Simulation summary

Q: What does optB88-vdW//r²SCAN+rVV10 give for the reaction Si-H* + SiHCl3 → Si-Cl* + SiH2Cl2 on Si(100)-2×1:H, with a single H on every dimer atom (1.18 nm² of surface per supercell) (remark: not checked against measurements)?
A: The ΔE, separated reactants → adsorbed products is -0.38 eV, the reaction energy to the fully separated products, referenced to the separated reactants is -0.06 eV and the product desorption energy is 0.32 eV.

Q: What does ωB97M-V//ωB97X-D3(BJ) give for the gas-phase bond fission of SbO2F yielding SbOF + O (remark: not checked against measurements)?
A: The D_0 is 1.92 eV.

Q: What does B2GP-PLYP-D3(BJ)//ωB97X-D3(BJ) give for the appearance of Cl⁺ from gaseous SeCl(NH2) under electron impact (co-products: Se(NH2) + 2 e⁻) (remark: not checked against measurements)?
A: The reaction threshold energy from thermochemistry at 0 K is 15.37 eV.

Task: estimate the rev-vdW-DF2 result for CHCHCHCC adsorbed on Mo(111).
Answer: net QTAIM charge on the adsorbate -2.20 e, Δφ on adsorption at 1.2 nm² per adsorbate -0.14 eV and upper end of the adsorbate's harmonic vibrational spectrum 3067 cm-1